Calculated properties

MoN (molybdenum mononitride) (space group #139); r2SCAN+rVV10; electronic density of states near the Fermi level (within about 0.2 eV): 0.465 states/eV per atom; average Fermi velocity: 4.616 10⁵ m/s
CrReS4 (space group #10); GGA-PBE; electronic density of states near the Fermi level (within about 0.2 eV): 0.374 states/eV per atom
Mo3Mn3Pt2 (space group #187), +1.6% uniaxial strain along [1-100]; GGA-PBEsol; electronic density of states near the Fermi level (within about 0.2 eV): 0.971 states/eV per atom; strain energy: 3.103 meV atom⁻¹; uniaxial stress (tension positive): 4.518 GPa
ZrWN2 (space group #166); GGA-PBEsol; electronic density of states near the Fermi level (within about 0.2 eV): 0.473 states/eV per atom; average Fermi velocity: 6.087 10⁵ m/s